{"compound": "La2Zr2O7", "space_group": "Fd-3m", "system": "La on Zr's site", "method": "r²SCAN with HSE06 band edges", "transition level ε(0/-1) measured from the VBM [eV]": 1.02, "transition level ε(0/-1) measured down from the CBM [eV]": 4.58, "transition level ε(-1/-2) measured from the VBM [eV]": 4.78, "transition level ε(-1/-2) measured down from the CBM [eV]": 0.83}
{"compound": "BaSeF6", "space_group": "R-3m", "system": "(10-10) facet, F-terminated, with 2 F and BaSe beneath", "method": "r2SCAN", "γ_surf [J/m²]": 0.2}
{"compound": "Sr2CoSi2O7", "space_group": "P-421m", "system": "(110) facet, SiO-terminated, with 2 O beneath, from the bulk band edges", "method": "HSE06", "ionisation energy [eV]": 6.0}
{"compound": "As2SeS2", "space_group": "P21/c", "system": "point defect H_i", "method": "HSE06", "transition level ε(+1/-1) measured from the VBM [eV]": 1.38, "transition level ε(+1/-1) measured down from the CBM [eV]": 0.41}